Computed values

Crystal; Case; Method; Remark; Arrhenius activation energy of the reaction from the adsorbed state (250 °C) [eV]; Log10 of the prefactor of the reaction from the adsorbed state in s⁻¹ (250 °C); Log10 of the rate constant of the reaction from the adsorbed state in s⁻¹ (250 °C); Log10 of the reverse rate constant in s⁻¹ (250 °C); Arrhenius activation energy of desorption of the gaseous product (250 °C) [eV]; Log10 of the prefactor of desorption of the gaseous product in s⁻¹ (250 °C)
amorphous SiO2 surface with an OH density of 4.1 nm⁻²; "reaction Ru(chd)(CO)3 → Ru(chd)(CO)2* + CO (Ru(chd)(CO)3 = tricarbonyl(1,3-cyclohexadiene)ruthenium) at a full inhibitor layer of acetic acid (bound by AcOH + OH* → C2H3O2* + H2O; 3.4 per nm²), less one molecule per cell,, 1.45 nm² surface unit cell, gas-phase pressure of 10 Pa"; transition-state theory on r²SCAN+rVV10; "not checked against measurements; one patch of a glass that a learned potential made; the slab has a lower form; with estimated vibrations"; 1.62; 14.3; -1.3; 11.2; 0.13; 13.5